Calculated properties

| Formula | System | Functional | Remark | out-of-plane strain εzz in the middle of the film (vs. bulk at the same in-plane lattice constants) [%] |
|---|---|---|---|---|
| tetragonal (P4mm) BaTiO₃(001) sandwiched between short-circuited V(001) electrodes | 17 cation planes thick, ending in BaO, bcc V strained to fit the film, started as one domain, polarity named as it started | r²SCAN+rVV10 | not checked against measurements; the electrode is strained by up to 5.9%; the film split into two opposed domains, so its polarization and field are only means | -0.9 |
| (001)-oriented ferroelectric PbZr₀.₅Ti₀.₅O₃ film (P4mm) sandwiched between short-circuited TiC(001) electrodes | 16 cation planes thick, ending in (Zr,Ti)O2 below and PbO above, ordered alloy, rock-salt TiC strained to fit the film, abrupt single-domain model, polarized toward the top interface | r²SCAN+rVV10 | not checked against measurements; the electrode is strained by up to 7.7% | -0.8 |
| wurtzite ZnO(0001) capacitor with shorted MoSi₂(110) electrodes | thickness of 8 cation monolayers, tetragonal MoSi₂ clamped to the film in plane, abrupt single-domain approximation | r²SCAN+rVV10 | not checked against measurements; the electrode is strained by up to 5.6% | 0.2 |
| shorted ferroelectric capacitor whose IrO₂(110) electrodes meet the P4mm PbTiO₃(001) film with their O planes | 11 cation planes thick, ending in TiO2, rutile IrO2 strained to fit the film, abrupt single-domain model | r²SCAN+rVV10 | not checked against measurements; an electrode reconstructed | -1.6 |